DFT results

Within DFT (r2SCAN), Be$_{2}$AlSbO$_{6}$ (space group C2, #5) is found to have a D$_{calc}$ of 4.82 g cm⁻³, an E$_{hull}$ (compound itself excluded from the hull) of 115 meV per atom and a crystal binding energy relative to isolated atoms of 5.54 eV/atom.
orthorhombic lanthanum manganite was studied in DFT (r2SCAN), where its D$_{calc}$ equals 6.68 g cm⁻³, its crystal binding energy relative to isolated atoms equals 6.15 eV/atom and its DOS at the Fermi level equals 0.09 per eV per atom. As measured, LaMnO3 (Pnma) has a density of 6600 kg/m³ (298 K, from lattice constants) and a cohesive energy of 6.084 eV per atom (perovskite).
calcium hexafluorotitanate (CaTiF$_{6}$) (space group Fm$\bar{3}$m, #225) was studied in the Bethe-Salpeter equation (on r²SCAN's bands), where its lowest singlet exciton binding energy from the Bethe–Salpeter equation equals 3.918 eV, its energy offset ΔE of the lowest optically bright exciton from the lowest singlet state equals 1123 meV, its total oscillator strength density of the lowest-lying bright exciton equals 3.60 per nm³, its oscillator strength of the first bright exciton along its strongest polarization direction equals 3.6 per nm³ and its singlet–triplet energy gap ΔE$_{ST}$ equals 271.9 meV.
Within r²SCAN+D4, P$_{2}$BrCl$_{7}$ (space group P2$_{1}$, #4) is found to have a theoretical VBM–CBM gap of 2.46 eV.